Computed values

HSE06 gives Zn on Ga's site next to a vacancy of Ga in InGaZnO4 [P2/m] (with its cations ordered, net spin 2 μB at charge 0 and 1 μB at charge -1) (remark: such values missed their lab check) a reorganisation energy λ for q = 0, starting at the q = -1 equilibrium geometry of 1.32 eV and a reorganisation energy λ for q = -1, starting at the q = 0 equilibrium geometry of 1.76 eV. HISS gives the complex formed by a C substitutional on Si and a C substitutional on Si in β-trisilicon tetranitride (net spin 0 μB at charge 0 and 1 μB at charge -1, in a metastable form at charge -1) (remark: one charge is never the lowest (negative U); the pair isn't bound at some charges; such values missed their lab check) a reorganisation energy λ for q = 0, starting at the q = -1 equilibrium geometry of 1.17 eV, a dimensionless Huang–Rhys coupling constant S for the defect relaxing in charge state 0 from its charge -1 geometry of 12, an effective phonon energy at charge 0, 0/-1 configuration coordinate of 96 meV, a reorganisation energy λ for q = -1, starting at the q = 0 equilibrium geometry of 0.87 eV, a dimensionless Huang–Rhys coupling constant S for the defect relaxing in charge state -1 from its charge 0 geometry of 9.6 and an effective phonon energy at charge -1, 0/-1 configuration coordinate of 84 meV.